{"formula": "MgZnTe2", "sg": "P-31m", "xc": "r2SCAN", "volumetric mass density [g cm⁻³]": 5.705, "avg. NN distance r_NN [Å]": 2.921, "a-axis length [Å]": 7.209, "c lattice constant [Å]": 6.691, "average bond length from Mg to its 6 closest atoms [Å]": 2.932, "average bond length from Zn to its 6 closest atoms [Å]": 2.924}
{"formula": "Mg3ZnSe4", "sg": "Cm", "xc": "HSE06", "volumetric mass density [g cm⁻³]": 3.686, "avg. NN distance r_NN [Å]": 2.523, "a-axis length [Å]": 15.36, "b [Å]": 4.172, "c lattice constant [Å]": 7.237, "conventional unit-cell parameter β [degrees]": 118.1}
{"formula": "K2Mg2AsBi", "sg": "P4mm", "xc": "PBEsol", "volumetric mass density [g cm⁻³]": 3.834, "avg. NN distance r_NN [Å]": 3.053, "a-axis length [Å]": 4.692, "c lattice constant [Å]": 8.081, "mean distance between the potassium site and the 13 closest atoms [Å]": 3.759}
{"formula": "NaLiZnS2", "sg": "P3m1", "xc": "r2SCAN", "volumetric mass density [g cm⁻³]": 2.922, "avg. NN distance r_NN [Å]": 2.438, "a-axis length [Å]": 3.941, "c lattice constant [Å]": 6.737, "avg. 1NN shell distance (S site) [Å]": 2.371, "observed": "NaLiZnS2 (P-3m1): density = 2.885 g/cm³ (calculated from X-ray cell)"}
{"formula": "Ag2CuGaF6", "sg": "C2/m", "xc": "r2SCAN", "volumetric mass density [g cm⁻³]": 5.684, "a-axis length [Å]": 6.733, "b [Å]": 8.550, "c lattice constant [Å]": 4.976, "conventional unit-cell parameter β [degrees]": 109.2}
{"formula": "V3Ag", "sg": "Cmmm", "xc": "r2SCAN", "volumetric mass density [g cm⁻³]": 7.573, "avg. NN distance r_NN [Å]": 2.557, "a-axis length [Å]": 3.077, "b [Å]": 4.260, "c lattice constant [Å]": 8.721, "avg. 1NN shell distance (V site) [Å]": 2.770}
{"formula": "Y2ZrIn2", "sg": "Immm", "xc": "r2SCAN", "volumetric mass density [g cm⁻³]": 6.056, "avg. NN distance r_NN [Å]": 3.040, "a-axis length [Å]": 4.466, "b [Å]": 6.643, "c lattice constant [Å]": 9.217, "mean distance between the zirconium site and the 4 closest atoms [Å]": 2.915}
{"formula": "CaSnSi2O7", "sg": "C2", "xc": "r2SCAN", "volumetric mass density [g cm⁻³]": 4.106, "avg. NN distance r_NN [Å]": 1.719, "a-axis length [Å]": 6.824, "b [Å]": 8.533, "c lattice constant [Å]": 4.629, "conventional unit-cell parameter β [degrees]": 101.1}
{"formula": "CuPd2Sn", "sg": "Fm-3m", "xc": "r2SCAN", "volumetric mass density [g cm⁻³]": 10.66, "avg. NN distance r_NN [Å]": 2.714, "a-axis length [Å]": 6.268, "mean distance between the copper site and the 8 closest atoms [Å]": 2.714, "observed": "CuPd2Sn (cabriite): density = 10.7 g/cm³"}
{"formula": "InB3P2Sb2", "sg": "P3m1", "xc": "r2SCAN", "volumetric mass density [g cm⁻³]": 5.181, "avg. NN distance r_NN [Å]": 2.190, "a-axis length [Å]": 3.672, "c lattice constant [Å]": 12.43, "mean distance between the boron site and the 4 closest atoms [Å]": 2.224}
{"formula": "SnO2", "sg": "P3221", "xc": "PBEsol", "volumetric mass density [g cm⁻³]": 5.071, "avg. NN distance r_NN [Å]": 1.957, "a-axis length [Å]": 5.228, "c lattice constant [Å]": 6.256, "mean distance between the tin site and the 4 closest atoms [Å]": 1.963, "observed": "SnO2 (P42/mnm): density = 7 g/cm³ (288 to 298 K)"}
{"formula": "Hg3ZnTe4", "sg": "Pm", "xc": "r2SCAN", "volumetric mass density [g cm⁻³]": 7.258, "avg. NN distance r_NN [Å]": 2.750, "a-axis length [Å]": 7.500, "b [Å]": 4.546, "c lattice constant [Å]": 7.902, "conventional unit-cell parameter β [degrees]": 90.02}
{"formula": "Ta2V3Mn", "sg": "R-3m", "xc": "r2SCAN", "volumetric mass density [g cm⁻³]": 10.94, "avg. NN distance r_NN [Å]": 2.594, "a-axis length [Å]": 5.017, "c lattice constant [Å]": 11.90, "mean distance between the tantalum site and the 16 closest atoms [Å]": 2.943}
{"formula": "AgCu3", "sg": "Cmmm", "xc": "r2SCAN", "volumetric mass density [g cm⁻³]": 9.525, "avg. NN distance r_NN [Å]": 2.631, "a-axis length [Å]": 5.296, "b [Å]": 7.367, "c lattice constant [Å]": 2.667, "mean distance between the silver site and the 12 closest atoms [Å]": 2.640}
{"formula": "NaGaGe", "sg": "P63/mmc", "xc": "HSE06", "volumetric mass density [g cm⁻³]": 3.830, "avg. NN distance r_NN [Å]": 2.737, "a-axis length [Å]": 4.184, "c lattice constant [Å]": 9.456, "mean distance between the sodium site and the 12 closest atoms [Å]": 3.380}
{"formula": "In2Al3P5", "sg": "I-4m2", "xc": "r2SCAN", "volumetric mass density [g cm⁻³]": 3.440, "avg. NN distance r_NN [Å]": 2.415, "a-axis length [Å]": 3.989, "c lattice constant [Å]": 28.25, "mean distance between the phosphorus site and the 4 closest atoms [Å]": 2.446}
{"formula": "Re2Se3Te", "sg": "P-6m2", "xc": "r2SCAN+rVV10", "volumetric mass density [g cm⁻³]": 9.289, "avg. NN distance r_NN [Å]": 2.555, "a-axis length [Å]": 3.436, "c lattice constant [Å]": 25.77, "mean distance between the rhenium site and the 6 closest atoms [Å]": 2.555}
{"formula": "PdGa2", "sg": "I4/mcm", "xc": "r2SCAN", "volumetric mass density [g cm⁻³]": 8.322, "avg. NN distance r_NN [Å]": 2.636, "a-axis length [Å]": 5.958, "c lattice constant [Å]": 5.528, "mean distance between the gallium site and the 15 closest atoms [Å]": 3.041}
{"formula": "Ga5N4As", "sg": "Imm2", "xc": "r2SCAN", "volumetric mass density [g cm⁻³]": 6.053, "avg. NN distance r_NN [Å]": 2.000, "a-axis length [Å]": 3.331, "b [Å]": 16.87, "c lattice constant [Å]": 4.682, "avg. 1NN shell distance (Ga site) [Å]": 1.987}
{"formula": "Cs6OTeS", "sg": "P3m1", "xc": "r2SCAN", "volumetric mass density [g cm⁻³]": 4.479, "avg. NN distance r_NN [Å]": 3.037, "a-axis length [Å]": 8.093, "c lattice constant [Å]": 6.361, "average bond length from Te to its 12 closest atoms [Å]": 3.983, "average bond length from S to its 12 closest atoms [Å]": 3.962}
{"formula": "Hg4Te3Se", "sg": "P-43m", "xc": "PBEsol", "volumetric mass density [g cm⁻³]": 7.941, "avg. NN distance r_NN [Å]": 2.736, "a-axis length [Å]": 6.418, "average bond length from Te to its 4 closest atoms [Å]": 2.809, "average bond length from Se to its 4 closest atoms [Å]": 2.693}
{"formula": "TiHf", "sg": "Pmma", "xc": "PBEsol", "volumetric mass density [g cm⁻³]": 9.796, "avg. NN distance r_NN [Å]": 2.949, "a-axis length [Å]": 4.783, "b [Å]": 3.066, "c lattice constant [Å]": 5.233, "mean distance between the hafnium site and the 14 closest atoms [Å]": 3.172}
{"formula": "ScY2AlO6", "sg": "C2/m", "xc": "HSE06", "volumetric mass density [g cm⁻³]": 5.111, "avg. NN distance r_NN [Å]": 1.983, "a-axis length [Å]": 9.324, "b [Å]": 5.383, "c lattice constant [Å]": 5.374, "conventional unit-cell parameter β [degrees]": 123.6}
{"formula": "vanadium monosulfide", "sg": "P-6m2", "xc": "r2SCAN", "volumetric mass density [g cm⁻³]": 5.248, "avg. NN distance r_NN [Å]": 2.377, "a-axis length [Å]": 3.143, "c lattice constant [Å]": 3.071, "mean distance between the vanadium site and the 6 closest atoms [Å]": 2.377, "observed": "VS (hexagonal, P63/mmc): density = 4.89 g/cm³ (theoretical density)"}